intermetallic Mg5Ni in P4/mmm was studied in MS-B86bl, where its V/N equals 20.1 A^3/atom. Within r²SCAN, Y3NiGa3Si2 (yttrium nickel gallium silicide) in P-62m is found to have a V/N of 18.7 A^3/atom.